According to HSE06+D3(BJ), P on the Te site (P_Te) (site 2 of 3) in Sb4Te3 [C2/m] (1 in every 18 substituted) (remark: doubtful: it includes the strain energy of another functional's geometry) has a substitution energy of 0.74 eV.
According to DFT-HSE06, Cs2IrFCl5 [I4mm] has a computed VBM–CBM gap of 0.00 eV.
According to DFT (LDA), VGa4O8 [C2/m] has a largest single-site spin moment (m_max) of 0.953 Bohr magnetons.
At the DFT-PBEsol level, Ga6N5P [R3] shows a volume of 12.6 Å³/atom.